Calculated properties

When monoclinic Y2Se3Br [C2/m] is calculated with rev-vdW-DF2, the total magnetic moment per atom is 0.00 μ_B/atom.
We ran r2SCAN on tetragonal palladium silver phosphide (Pd5AgP) [P4/mmm] and found that its total magnetic moment per atom is 0.00 μ_B/atom.
We ran r2SCAN on tetragonal rhodium copper hydride (RhCuH2) [P4/mmm] and found that its total magnetic moment per atom is 0.00 μ_B/atom.
We ran r2SCAN on orthorhombic AgCs2GeCl5 [Ima2] and found that its total magnetic moment per atom is 0.00 μ_B/atom.
When wurtzite copper monoiodide is calculated with HSE06, the total magnetic moment per atom is 0.00 μ_B/atom.
We ran rev-vdW-DF2 on rhombohedral selenium disulphide [R-3m] and found that its total magnetic moment per atom is 0.00 μ_B/atom.
We ran r²SCAN+rVV10 on orthorhombic ordered ZnGe0.5Si0.5As2 [P222_1] and found that its total magnetic moment per atom is 0.00 μ_B/atom.
We ran r2SCAN on rhombohedral sodium barium strontium nitride (Na3BaSrN) [R3m] and found that its total magnetic moment per atom is 0.00 μ_B/atom.
When orthorhombic magnesium platinum silicide (MgPtSi) [Pnma] is calculated with r2SCAN, the total magnetic moment per atom is 0.00 μ_B/atom.
We ran PBEsol on Li2PdCu [Fm-3m] and found that its total magnetic moment per atom is 0.00 μ_B/atom.
When rhombohedral ordered Pd2ZnGa0.5Al0.5 [R-3m] is calculated with r²SCAN+rVV10, the total magnetic moment per atom is 0.00 μ_B/atom.
When Li5Ba [P6/mmm] is calculated with PBEsol, the total magnetic moment per atom is 0.00 μ_B/atom.
We ran PBE on tetragonal potassium palladium silicide (KPd2Si2) [I4/mmm] and found that its total magnetic moment per atom is 0.00 μ_B/atom.
When PbReO4Cl [Cm] is calculated with r²SCAN+rVV10, the total magnetic moment per atom is 0.00 μ_B/atom.
When tetragonal lithium chromium sulfide (LiCrS2) [I4_1/amd] is calculated with r2SCAN, the total magnetic moment per atom is 0.00 μ_B/atom.
We ran r2SCAN on tetragonal Ba-Ca-Hg compound Ba2CaHg2 [I4/mmm] and found that its total magnetic moment per atom is 0.00 μ_B/atom.
We ran r2SCAN on monoclinic thallium tin sulfide (Tl2Sn2S3) [C2/c] and found that its total magnetic moment per atom is 0.00 μ_B/atom.
We ran r2SCAN on LiPd2Al [I4/mmm] and found that its total magnetic moment per atom is 0.00 μ_B/atom.
We ran r2SCAN on orthorhombic titanium tantalum boride (TiTa2B4) [Immm] and found that its total magnetic moment per atom is 0.00 μ_B/atom.
When cubic lanthanum gallium oxide (La3GaO) [Pm-3m] is calculated with PBEsol, the total magnetic moment per atom is 0.00 μ_B/atom.
We ran r²SCAN+rVV10 on cubic thorium monosulphide [Fm-3m] and found that its total magnetic moment per atom is 0.00 μ_B/atom.
When WMoO6 [P21] is calculated with r²SCAN+rVV10, the total magnetic moment per atom is 0.00 μ_B/atom.
When hexagonal Th-Pt-Au compound ThPtAu [P-6m2] is calculated with r2SCAN, the total magnetic moment per atom is 0.00 μ_B/atom.
When Ta2Mn3OsC [P4/mmm] is calculated with r2SCAN, the total magnetic moment per atom is 0.72 μ_B/atom.